Computed values

PET-MAD-S 1.6 (machine-learned potential) run on AlH2F [P4/mmm] finished: lowest optical phonon at the zone centre (negative if imaginary) = 246.1 cm⁻¹